{"compound": "reaction Ni(acac)* + H* → Ni* + Hacac* on Al/Ni-terminated NiAl(110)", "system": "Hacac: acetylacetone (enol), acac: acetylacetonate", "method": "rev-vdW-DF2", "remark": "the saddle is only one stage's, and another may be higher; DFT didn't follow the whole path", "breaking Ni-O bond distance at the TS [angstrom]": 2.02, "transition-state O–H distance for the bond being formed [angstrom]": 1.22, "magnitude of the TS imaginary frequency with the slab atoms held fixed [cm^-1]": 1249, "net atomic Bader charges summed over the adsorbate in the transition state [e]": -1.12, "zero-point energy correction to the forward activation energy [eV]": -0.09}
{"compound": "the reaction Ni(acac)* → Ni* + acac* on Si-terminated NiSi2(111)", "system": "acac: acetylacetonate", "method": "rev-vdW-DF2", "remark": "the barrier may be far too high, as the path may not begin at the reactant's lowest pose; an earlier saddle may be higher", "breaking Ni-O bond distance at the TS [angstrom]": 2.89, "magnitude of the TS imaginary frequency with the slab atoms held fixed [cm^-1]": 41, "net atomic Bader charges summed over the adsorbate in the transition state [e]": -1.11, "zero-point energy correction to the forward activation energy [eV]": -0.01}